DFT results

Q: What does HSE06 hybrid DFT give for CoNi3Ti4 (space group #2) (P-1 ordering, 38% unlike pairs)?
A: The mean density of states in a window of roughly ±0.4 eV centred on EF is 0.496 states/eV per atom.

Task: estimate the r2SCAN meta-GGA result for ordered Sn0.5Si0.5C6 (space group #160).
Answer: mean density of states in a window of roughly ±0.4 eV centred on EF 0.091 states/eV per atom

Q: What does OFR2 give for ordered Zr1.5Ti1.5CN2 (space group #25) (uniaxial strain ε = -1.2% along [010])?
A: The mean density of states in a window of roughly ±0.4 eV centred on EF is 0.335 states/eV per atom.

Q: What does GAM give for Co5Ta (space group #65) (non-spin-polarized)?
A: The mean density of states in a window of roughly ±0.4 eV centred on EF is 1.736 states/eV per atom.

Q: What does r2SCAN meta-GGA give for Cr2CuPt9 (space group #139) (I4/mmm ordering, 67% unlike pairs)?
A: The mean density of states in a window of roughly ±0.4 eV centred on EF is 1.014 states/eV per atom, the spin polarisation near the Fermi level is 27.19 % and the maximum atom-resolved spin moment is 3.085 μ_B.

Task: estimate the HSE06 hybrid DFT result for tetragonal Ge3Nb5 (-0.5% (100) biaxial strain).
Answer: mean density of states in a window of roughly ±0.4 eV centred on EF 0.343 states/eV per atom, strain energy 1.095 meV atom⁻¹ and ⟨σ∥⟩ (tension positive) -2.143 GPa

Q: What does r2SCAN meta-GGA give for B6LaRu12 (space group #166)?
A: The mean density of states in a window of roughly ±0.4 eV centred on EF is 0.708 states/eV per atom.

Task: estimate the rSCAN result for HfPtS4 (space group I41md).
Answer: mean density of states in a window of roughly ±0.4 eV centred on EF 0.339 states/eV per atom